{"formula": "ZrPtIn", "sg": "F-43m", "xc": "r2SCAN+SOC", "remark": "doubtful: it includes the strain energy of another functional's geometry", "formation energy [eV per atom]": -0.9}
{"formula": "Cs₂KRbHg₂Te₂", "sg": "P4₂22", "xc": "WC", "remark": "doubtful: it includes the strain energy of another functional's geometry", "formation energy [eV per atom]": -0.7}
{"formula": "Ba₂Ge₂As₃P", "sg": "C2", "xc": "r2SCAN+D3(BJ)", "remark": "doubtful: it includes the strain energy of another functional's geometry", "formation energy [eV per atom]": -0.7}
{"formula": "K₂MnHgCl₆", "sg": "P1̄", "xc": "r2SCAN+rVV10", "remark": "not the ground state; doubtful: it includes the strain energy of another functional's geometry", "formation energy [eV per atom]": -1.7}
{"formula": "Sn₂SiGeO₈", "sg": "C2", "xc": "GGA-PBEsol", "formation energy [eV per atom]": -1.8}
{"formula": "Nb2Co3Al", "sg": "P63/mmc", "xc": "MACE-MPA-0 (machine-learned potential)", "formation energy [eV per atom]": -0.3}
{"formula": "RbAlS2", "sg": "C2/c", "xc": "LDA", "formation energy [eV per atom]": -1.4}
{"formula": "NaTlO2", "sg": "I41/amd", "xc": "LDA", "remark": "doubtful: it includes the strain energy of another functional's geometry", "formation energy [eV per atom]": -1.4}
{"formula": "alpha-zinc orthovanadate", "xc": "HSE", "formation energy [eV per atom]": -2.0}
{"formula": "BaPtZn", "sg": "P6₃/mmc", "xc": "r2SCAN+SOC", "remark": "doubtful: it includes the strain energy of another functional's geometry", "formation energy [eV per atom]": -0.7}
{"formula": "TaWGe", "sg": "P6̄2m", "xc": "GGA-PBEsol", "formation energy [eV per atom]": -0.2}
{"formula": "SnGeSSe₃", "sg": "P3m1", "xc": "PET-OMat-S+D3(BJ) (machine-learned potential)", "formation energy [eV per atom]": -0.3}
{"formula": "Hf₂WTiO₈", "sg": "Imm2", "xc": "GGA-PBEsol", "formation energy [eV per atom]": -2.9}
{"formula": "Sc₅Ga₂N₇", "sg": "C2/m", "xc": "r2SCAN+SOC", "formation energy [eV per atom]": -1.6}
{"formula": "Ti₄AuZn", "sg": "P4/mmm", "xc": "PET-OMat-S (machine-learned potential)", "formation energy [eV per atom]": -0.3}
{"formula": "Ga2AlNP2", "sg": "P3m1", "xc": "BEEF-vdW", "formation energy [eV per atom]": -0.3}